- clean (100) surface of silicon with p(2×2) ordering of buckled dimers, S atom (bonded to O and 2 Cl) of intact adsorbed SOCl2, surface coverage 0.85 nm⁻²: r2SCAN ΔSCF on r2SCAN+rVV10 geometries (remark: not checked against measurements; at best metastable, as a reacted form is lower; a bond of the surface opens) initial-state part of the S 2p3/2 shift (relative to S bonded to O and 2 Cl in gaseous SOCl2) -2.18 eV